DFT results

| Crystal | Symmetry | Case | Method | Remark | Result |
|---|---|---|---|---|---|
| 4H-SiC | - | Oᵢ–Cᵢ pair, spin magnetic moments of 0 and 1 μB in charge states 0 and -1, respectively, metastable in charge state 0 | HSE06 + one-dimensional multiphonon theory | other routes probably dominate; such values missed their lab check badly, and real capture can be far faster | direct multiphonon-emission cross section for valence-band hole capture at 300 K, q = -1 2.7e-20 cm²; direct multiphonon-emission cross section for valence-band hole capture at 150 K, q = -1 3.6e-20 cm²; direct multiphonon-emission cross section for valence-band hole capture at 450 K, q = -1 4.2e-20 cm²; C_p (300 K, direct multiphonon capture, defect charge q = -1 before capture) 2.5e-13 cm³/s; thermal activation energy of σ_p near 300 K, hole capture by the defect in charge state -1 0.01 eV |
| AlSb:Be (F-43m, [Be] = 1.1×10²¹ cm⁻³, 6.25% of the Al sublattice) | - | regular array of uncharged dopant atoms, r2SCAN+rVV10-optimized cell of the undoped host, spin-orbit effects omitted | TASK on r2SCAN geometries | not checked against measurements | folding-corrected band slope dE/dk at the Fermi surface relative to the undoped band's 1.01; unfolded spectral weight at the Fermi wave vector k_F 95 %; Be contribution to the band at the Fermi level 1.5 %; contribution of the replaced host atom to the band at the Fermi surface before doping 0.8 % |
| bilayer of H-MoSTe (S-Mo-Te from the bottom) on H-MoSTe (Te-Mo-S from the bottom) in AbA BcB stacking | - | site letters run upward through the stack, cations lowercase and anions uppercase | r2SCAN+rVV10 | not checked against measurements | interlayer distance between facing atomic planes 2.994 angstrom; electrostatic potential step Δφ across the slab (vacuum above minus below) -80.4 mV; rigid-layer shear mode frequency 17.7 cm^-1; ω_LBM (rigid layers) 31.0 cm^-1; energy difference between the two topmost valence bands at K 80 meV; avg. ESP at upper-layer atoms minus avg. ESP at lower-layer atoms -79.0 mV |
| Mo₃Si | Pm-3n, no. 223 | La_Si | PBEsol on r2SCAN geometries | not checked against measurements | heat of solution of lanthanum (references: bulk La and bulk Si) 6.33 eV |